Calculated properties

LDA gives θ-tantalum nitride(11$\bar{2}$0) surface (space group P$\bar{6}$m2) (7.3 Å thick layer) (remark: doubtful: it includes the strain energy of another functional's geometry) a surface energy per unit area of 3.87 J m-2.
SCAN gives nitrogen incorporated on the oxygen sublattice in tetragonal cupric oxide (space group P4$_2$/mmc) (doped with 25% nitrogen) an electronic density of states near the Fermi level (within about 0.4 eV) of 0.433 states/eV per atom.
GGA-PBE predicts that awaruite (FeNi$_3$) has a crystal density of 8.671 g cm⁻³, an average nearest-neighbor distance of 2.504 Å, a cell length a of 3.541 Å, a mean nearest-neighbour (NN) distance of nickel for a coordination number of 12 of 2.504 Å and a mean nearest-neighbour (NN) distance of iron for a coordination number of 12 of 2.504 Å. When it is measured, a = 3.555 Å (L1_2).
PET-OMat-S (machine-learned potential) predicts that tetragonal IrLaSi$_3$(100) surface (space group I4mm) (4.3 Å thick layer) has a surface energy per unit area of 1.24 J m-2.
GGA-PBE predicts that a neutral native titanium interstitial in monoclinic HfO$_8$Ti$_2$Zr (space group Pm) (24-site supercell) has a maximum displacement of a host atom from its unrelaxed position of 0.471 Å.
GGA-PBEsol gives orthorhombic perovskite strontium zirconate(100) surface (space group Pnma) (11.6 Å thick layer) an average nearest-neighbor distance of 2.111 Å, a geometric slab thickness excluding atomic radii of 10.59 Å and a shortest interatomic distance of 1.926 Å.
HSE06@PBE gives a sheet of 1T-SnSe2 (space group P-3m1) (3 layers) an electron affinity (EA) of 5.11 eV. In the lab, SnSe2 (P-3m1) shows an electron affinity of 5.18 eV (n-type).
GGA-PBE gives tetragonal GePb$_2$(100) surface (space group I$\bar{4}$m2) (9.3 Å thick layer) a vacuum work function of 3.83 eV.
PET-MAD-S 1.6 (machine-learned potential) gives a neutral niobium-on-titanium antisite (site 4 of 4) in trigonal AlC$_2$NbTi$_2$ (space group P3m1) (48 atoms per supercell, pure elements as reference) a formation energy E$_f$ of 0.61 eV.
GGA-PBEsol predicts that monoclinic Ge$_2$Si$_2$TiW(100) surface (space group C2) (8.3 Å thick layer) has a calculated energy gap of 0.00 eV.
GGA-PBEsol predicts that the (11-20) surface of MnFe3 (space group P-6m2) (6.1 Å film) (remark: doubtful) has a vacuum work function of 4.53 eV.
LDA gives orthorhombic ReTa(100) surface (space group Cmmm) (7.9 Å thick layer) a surface energy per unit area of 3.91 J m-2.
GGA-PBEsol gives the (010) surface of Ge2ScSbTe5 (space group Cm) (5.9 Å film) an electron affinity (EA) of 3.68 eV.
MACE-MPA-0 (machine-learned potential) predicts that orthorhombic Cd$_2$Hg$_3$SeTe$_4$ (space group Imm2) has a formation energy from the elements of -0.31 eV/atom.
GGA-PBEsol gives rhombohedral Fe$_3$Ni$_2$(0001) surface (space group R$\bar{3}$m) (4.0 Å thick layer) a vacuum work function of 4.82 eV.
GGA-PBEsol predicts that L10 PdPt (space group P4/mmm) (remark: doubtful) has an electronic density of states near the Fermi level (within about 0.4 eV) of 1.539 states/eV per atom and a ΔE$_{mix}$ vs. Fm$\bar{3}$m Pt and Fm$\bar{3}$m Pd of -23.88 meV per atom.